crystal & case & functional & remark & result \\
\hline
reaction Mo((CH3)3CN)2(N(CH3)2)2* → Mo((CH3)3CN)(N(CH3)2)2* + (CH3)3CN* on Mo(110) precovered with 9.1 H per nm² & 1.75 nm² surface supercell & harmonic transition-state theory on r2SCAN+rVV10//rev-vdW-DF2 & the same calculation in rev-vdW-DF2 missed its lab check on clean surfaces' barriers; may be too fast, as any rise to the separated fragments isn't counted & decadic logarithm of the forward rate coefficient in s⁻¹ at 200 °C 7.2; decadic logarithm of the forward rate coefficient in s⁻¹ at 300 °C 8.3; decadic logarithm of the forward rate coefficient in s⁻¹ at 400 °C 9.1; log10(s$_{r}$) at 300 °C, with s$_{r}$ the reactive sticking coefficient without blocking by the layer 0.0 \\
CCHCHCHO* + O* → CCHCHCO* + OH* on Ru(10$\bar{1}$1) & - & harmonic transition-state theory on optB88-vdW//rev-vdW-DF2 & the same calculation in rev-vdW-DF2 missed its lab check on barriers & log10 of the forward rate constant in s⁻¹ at 200 °C, per site at unit coverages -1.7; log10 of the forward rate constant in s⁻¹ at 300 °C, per site at unit coverages 1.0; log10 of the forward rate constant in s⁻¹ at 400 °C, per site at unit coverages 2.8; log10 of the site-normalized backward rate constant in s⁻¹ at unit coverages, 300 °C 2.4 \\